Simulation summary

MACE-MPA-0 (machine-learned potential) gives YLuSe2F2 [R-3m, rhombohedral] (+1.6% biaxial strain in the (0001) plane) an energy relative to the unstrained cell of 5.264 meV/atom and a mean in-plane stress, positive in tension of 2.425 GPa.
PET-OMAD-S (machine-learned potential) gives Ag2CuSn [Pmm2, orthorhombic] (-0.8% biaxial strain in the (001) plane) an energy relative to the unstrained cell of 0.897 meV/atom and a mean in-plane stress, positive in tension of -0.874 GPa.
MACE-MPA-0+D3(BJ) (machine-learned potential) predicts that CsBSe3 [P21/c, monoclinic] (-2% uniaxial strain along [010]) has an energy relative to the unstrained cell of 0.692 meV/atom and a uniaxial stress, positive in tension of -0.387 GPa.
MACE-MPA-0 (machine-learned potential) predicts that SnSi2Ge3 [Imm2, orthorhombic] (+1.2% biaxial strain in the (001) plane) has an energy relative to the unstrained cell of 1.879 meV/atom and a mean in-plane stress, positive in tension of 1.044 GPa.
PET-OMAD-S (machine-learned potential) gives CsCdBr3 [P63/mmc] (+2% uniaxial strain along [11-20], other dimensions held) an energy relative to the unstrained cell of 0.989 meV/atom and a uniaxial stress, positive in tension of 0.449 GPa.
PET-OMat-S (machine-learned potential) predicts that Cd2Mn3O8 [C2/m, monoclinic] (-3% biaxial strain in the (010) plane) has an energy relative to the unstrained cell of 17.09 meV/atom and a mean in-plane stress, positive in tension of -7.825 GPa.
MEAM (force field) predicts that MnFe2 [C2/m, monoclinic] (-1.2% uniaxial strain along [001]) has an energy relative to the unstrained cell of 0.776 meV/atom and a uniaxial stress, positive in tension of -1.793 GPa.
PET-OMat-S (machine-learned potential) predicts that ScInN2 [R-3m, rhombohedral] (-2.4% biaxial strain in the (0001) plane) has an energy relative to the unstrained cell of 18.21 meV/atom and a mean in-plane stress, positive in tension of -10.27 GPa.